First-principles data

wurtzite beryllium oxide (No. 186), +2% uniaxial deformation along [11̄00]; r2SCAN meta-GGA; calculated lowest direct band-gap energy E_dir: 8.374 eV [expt.: unstrained BeO (P63mc): band gap 10.5 eV (300 K, average over anisotropy)]